Crystal & Symmetry & System & Theory & Remark & Electron effective mass [electron masses] \\
\hline
MgLi2SiS4 & I-42m & - & N12 & - & 0.55 \\
Ga$_{7}$InSe$_{5}$Te$_{3}$ & P3m1, trigonal & - & r2SCAN+D3(BJ) & - & 0.13 \\
Ba$_{3}$O$_{6}$SrZn$_{2}$ & C2, monoclinic & - & DFT-r2SCAN & doubtful & 0.64 \\
AgAl$_{4}$Au$_{3}$O$_{8}$ & R$\bar{3}$m, rhombohedral & - & DFT-HSE06 & - & 0.66 \\
Cl$_{3}$CsNa$_{2}$ & P$\bar{3}$m1, trigonal & - & DFT-HSE06 & - & 0.43 \\
Cl$_{6}$PtRa & R$\bar{3}$m, rhombohedral & - & r2SCAN+rVV10 & doubtful & 0.60 \\
Br$_{6}$Ge$_{2}$Sn & C2/m, monoclinic & - & rev-vdW-DF2 & - & 0.38 \\
Ca2Ta2O7 & Fd-3m & -2% biaxial strain in the (001) plane & DFT-PBEsol & doubtful: the result may have an error that comes from the set-up or the analysis & 0.65 \\
HLa$_{2}$LiO$_{3}$ & Immm, orthorhombic & +3% shear strain between [100] and [010] & DFT-HSE06 & - & 0.58 \\
AsSe & P2$_{1}$/c, monoclinic & - & rev-vdW-DF2 & - & 0.53 \\
AgLuS$_{2}$ & I4$_{1}$md, tetragonal & - & DFT-PBEsol & - & 0.24 \\
Sb$_{2}$Sc$_{4}$Se$_{9}$ & Cm, monoclinic & - & rev-vdW-DF2 & doubtful & 0.88 \\
O$_{8}$SnSr$_{2}$Ti$_{2}$ & C2/m, monoclinic & - & DFT-PBEsol & doubtful & 2.30 \\
LiO$_{3}$Ta & Fd$\bar{3}$m, cubic & - & DFT-r2SCAN & - & 0.70 \\
AgHg2GaS4 & I-42m & - & DFT (LDA) & doubtful: the gap is so narrow that the bands may be inverted & 0.05 \\
NiMn2TiO6 & R3 & - & DFT-HSE06 & doubtful & 3.46 \\
Li$_{2}$MgS$_{4}$Sn & P$\bar{4}$2m, tetragonal & - & DFT-r2SCAN & doubtful & 0.32 \\
CaO$_{8}$Rb$_{2}$Se$_{2}$ & R$\bar{3}$m, rhombohedral & - & DFT-r2SCAN & - & 0.52 \\
C$_{4}$H$_{6}$N$_{4}$O$_{3}$Se$_{2}$ & P$\bar{1}$, triclinic & - & r2SCAN+D3(BJ) & - & 2.72 \\
C$_{10}$H$_{10}$Cl$_{2}$CdN$_{6}$O$_{2}$ & P$\bar{1}$, triclinic & - & r2SCAN+D3(BJ) & doubtful & 4.41 \\
MgCu2SiSSe3 & Cm & +1.6% biaxial strain in the (001) plane & SCAN+rVV10 & - & 0.18 \\
C$_{3}$H$_{7}$NO$_{2}$Se & P2$_{1}$2$_{1}$2$_{1}$, orthorhombic & - & r2SCAN+D3(BJ)-ATM & - & 1.94 \\
FGaS & P3m1, trigonal & - & DFT (LDA) & - & 0.26 \\
Cd$_{2}$S$_{5}$TeZn$_{4}$ & P3, trigonal & -3% biaxial strain in the (0001) plane & DFT-PBEsol & - & 0.14 \\
CdMgSeTe & R3m, rhombohedral & - & DFT-PBEsol & - & 0.12 \\
Ba$_{2}$BiKO$_{5}$ & Immm, orthorhombic & - & DFT-HSE06 & - & 0.67 \\
CaCl$_{6}$SbTl & P312, trigonal & - & DFT-r2SCAN & - & 1.22 \\
MgHg2Zn2Te5 & C222 & - & DFT-PBEsol & doubtful: it relaxed to a cell whose proportions differ from the given one's by over 8% & 0.04 \\
CdMg$_{4}$Se$_{8}$Zn$_{3}$ & C2, monoclinic & +3% uniaxial strain along [001] & DFT-r2SCAN & - & 0.17 \\
LiNaO$_{4}$S & I$\bar{4}$, tetragonal & - & TASK & - & 0.67 \\
C6H18AlCl3N2 & Pnma, no. 62 & - & optB88-vdW & doubtful: the result may have an error that comes from the set-up or the analysis & 1.35 \\
Cd$_{4}$PbS$_{3}$Se$_{2}$ & Imm2, orthorhombic & - & DFT-PBEsol & - & 0.19 \\